formula & symmetry & theory & μ_0M [T] \\
\hline
trigonal VInCaF6 & P312 & r2SCAN+U & 0.15 \\